DFT results

[HSE06-D3(BJ)//r2SCAN+rVV10] H-covered Si(110), reaction Ga(CH3)3(g) + H* → Ga(CH3)2* + CH4(g) (exchange with a surface group; the two bonds swap partners) at a surface Si atom, 1.25 nm² cell (remark: its k-points omit Γ, so the gap may be too wide): slab LUMO energy relative to vacuum after the reaction step (any gaseous product removed) = -2.88 eV